(3-aminopropyl)triethoxysilane adsorbed on hydroxylated monoclinic HfO2(-111), with 2.3 terminal OH and 2.3 bridging OH per nm², coverage 0.76 per nm², intact; RPBE-D3//r2SCAN+rVV10 (remark: not checked against measurements; partly dissociated, with a bond stretched by over 18%; a bond of the surface opens); adsorption energy E_ads (negative = exothermic): -2.26 eV
octafluorocyclobutane adsorbed on dried amorphous SiO2, with strained, exposed Si and 1.4 free OH per nm², intact molecule, surface coverage 0.69 nm^-2; ωB97M-V//r2SCAN+rVV10 (remark: the same calculation in r2SCAN+rVV10 missed its lab check; one small patch, and a learned potential made the glass; the surface is metastable, as it has a lower form); adsorption energy E_ads (negative = exothermic): -0.53 eV
H2 adsorbed on F-terminated Si(100)-(2×1) with one F per dimer atom, intact molecule, surface coverage 0.85 nm^-2; RPBE-D3//r2SCAN+rVV10 (remark: not checked against measurements); adsorption energy E_ads (negative = exothermic): -0.07 eV
adsorbed Mo(PF3)6 on silicon-terminated MoSi2(10-11) (hexagonal polymorph); optB88-vdW//rev-vdW-DF2 (remark: the same calculation in rev-vdW-DF2 missed its lab check); E_ads (negative if bound): -0.72 eV; formation energy ΔEf with respect to solid molybdenum and gaseous HF, PH3 and H2: -13.12 eV
ScCp3 adsorbed on hydroxylated α-Al2O3(0001), with 15.3 bridging OH per nm², intact molecule, surface coverage 0.73 nm^-2; rev-vdW-DF2//r2SCAN+rVV10 (remark: not checked against measurements); adsorption energy E_ads (negative = exothermic): -0.74 eV
HfCp(NMe2)3 adsorbed on bare Mo(110), coverage 0.89 per nm², intact; vdW-DF2 (remark: the same calculation in r2SCAN+rVV10 missed its lab check); adsorption energy E_ads (negative = exothermic): -1.33 eV